[r2SCAN+rVV10] monoclinic Ni2FeTe3 (P21/m): magnetisation μ0M = 0.25 T, spin polarisation P(EF) = 35 %
[r2SCAN+rVV10] rhombohedral NaAc2US6 (R3): actinium 6d occupation number per atom = 1.6, actinium 5f occupation number per atom = 0.5, mean energy of the filled actinium 5f states measured from the valence band edge = -3.02 eV, uranium 6d occupation number per atom = 2.7, uranium 5f occupation number per atom = 2.8, mean energy of the filled uranium 5f states measured from the valence band edge = -0.93 eV
[r2SCAN+rVV10] orthorhombic Ba2ScAs2 (Ibam): Fermi-level DOS projected onto Ba 5d orbitals (per eV per Ba atom) = 0.54, Fermi-level DOS projected onto Sc 3d orbitals (per eV per Sc atom) = 0.77, Fermi-level DOS projected onto As 4s orbitals (per eV per As atom) = 0.002, Fermi-level DOS projected onto As 4p orbitals (per eV per As atom) = 0.041
[r2SCAN] monoclinic SnIrSe (P21/c): B/G ratio = 1.65, longitudinal wave speed cL = 4.74 km/s, transverse elastic wave velocity vt = 2.74 km/s, Debye sound velocity vD = 3.05 km/s, Debye characteristic temperature = 332 K, minimum lattice thermal conductivity = 0.76 W m-1 K-1
[r2SCAN] monoclinic Ca3NiAu (C2/m): plasma energy ħω_p = 2.77 eV, r.m.s. Fermi speed = 3.39 ×10⁵ m/s, resistivity–mean free path product (ρλ) = 24.4 ×10⁻¹⁶ Ω m², lowest Drude plasma frequency = 2.66 eV, maximum plasma energy ħω_p = 2.85 eV, product of resistivity and electron mean free path along the most favourable axis = 20.3 ×10⁻¹⁶ Ω m²
[r2SCAN+rVV10] triclinic C12H8Cl3NO2S (P-1): modulus of rigidity = 4.2 GPa, Young modulus = 11.1 GPa, Poisson ratio = 0.33, calculated density = 1.71 g/cm³, bulk modulus = 10.4 GPa, AU = 4.7
[r2SCAN+rVV10] Tl2HgReCl8 (P-1): mean energy of the filled rhenium 5d states measured from the valence band edge = -3.06 eV, chlorine 3p occupation number per atom = 5.4, mean energy of the filled chlorine 3p states measured from the valence band edge = -2.91 eV
[r2SCAN] hexagonal ThCoSn (P-62m): plasma energy ħω_p = 2.08 eV, r.m.s. Fermi speed = 3.63 ×10⁵ m/s, resistivity–mean free path product (ρλ) = 44.6 ×10⁻¹⁶ Ω m², lowest Drude plasma frequency = 1.57 eV, maximum plasma energy ħω_p = 2.84 eV, product of resistivity and electron mean free path along the most favourable axis = 23.7 ×10⁻¹⁶ Ω m²
[r2SCAN] orthorhombic Sr3In11 (Immm): density of states at the Fermi level = 0.38 per eV per atom
[r2SCAN] hexagonal Sr2Zn3In6 (P-62m): Vzz at the Sr nucleus = -0.52 ×10²¹ V/m², EFG asymmetry (Sr) = 0.00, Sr quadrupolar coupling constant CQ (absolute value) = 3.87 MHz, maximum strontium nuclear quadrupole resonance (NQR) frequency = 0.645 MHz, Vzz at the Zn nucleus = 1.90 ×10²¹ V/m², EFG asymmetry (Zn) = 0.10
[r2SCAN] NiSc7Cl12 (R-3): average Bader charge of Ni = -2.57 e, average Bader charge of Sc = 1.69 e, average Bader charge of Cl = -0.77 e
[r2SCAN] tetragonal Fe3Ni12Cu (P4/mmm): first-neighbor distance r(Fe–Ni) = 2.45 angstrom, first-neighbor distance r(Ni–Cu) = 2.48 angstrom, shortest Ni–Ni bond length = 2.48 angstrom
[r2SCAN+rVV10 shifted to the HSE06 gap] monoclinic Na2SrCeBr8 (P2/m): static index of refraction (electronic only) = 1.88, high-frequency dielectric constant = 3.53, index of refraction n for 589 nm light = 2.17, birefringence Δn at long wavelengths = 0.032, birefringence value (Δn) at λ = 589 nm = 0.146, direct absorption onset at α = 1 μm⁻¹ = 1.88 eV
[r2SCAN] EuAmV2O8 (I-4m2): electronic density of states N(EF) with SO coupling = 0.82 per eV per atom
[r2SCAN+rVV10] monoclinic C6H16N2O6 (P21): first-neighbor distance r(H–O) = 0.97 angstrom, first-neighbor distance r(H–N) = 1.04 angstrom, first-neighbor distance r(C–H) = 1.09 angstrom, first-neighbor distance r(C–O) = 1.25 angstrom
[r2SCAN+rVV10] Hg3UF6 (P-31m): unsigned on-site spin magnetic moment (U, w/ SOC) = 0.81 μB, total spin magnetic moment with spin-orbit coupling = 1.04 μB per formula unit
[r2SCAN] monoclinic Sc3RuC4 (C2/m): Vzz at the Ru nucleus = 13.9 ×10²¹ V/m², EFG asymmetry (Ru) = 0.11, Ru quadrupolar coupling constant CQ (absolute value) = 154 MHz, maximum ruthenium nuclear quadrupole resonance (NQR) frequency = 46.2 MHz
[r2SCAN+U shifted to the HSE06 gap] NaTiSi2O6 (P-1): static index of refraction (electronic only) = 1.71, high-frequency dielectric constant = 2.94, index of refraction n for 589 nm light = 1.74, birefringence Δn at long wavelengths = 0.038, birefringence value (Δn) at λ = 589 nm = 0.042, constringence = 42
[r2SCAN] orthorhombic tellurium(IV) oxide (TeO2) (Ima2): E(VB) − E(VB−1) = 0.08 eV
[r2SCAN] AgInGeS3 (Cmcm): V/N = 21.7 Å3/atom
[r2SCAN+rVV10] CrPSe4 (C2/m): bulk modulus B = 30 GPa
[r2SCAN] cubic FeCo10B3 (Fm-3m): second-order elastic constant C11 = 297 GPa, second-order elastic constant C12 = 187 GPa, second-order elastic constant C44 = 113 GPa
[r2SCAN+rVV10] monoclinic K3TlIn2Cl6 (C2/m): V/N = 31.1 Å3/atom
[r2SCAN+rVV10 shifted to the HSE06 gap] hexagonal CePuH2Cl4 (P-6m2): static index of refraction (electronic only) = 1.86, high-frequency dielectric constant = 3.46, index of refraction n for 589 nm light = 1.89, birefringence Δn at long wavelengths = 0.126, birefringence value (Δn) at λ = 589 nm = 0.143, constringence = 39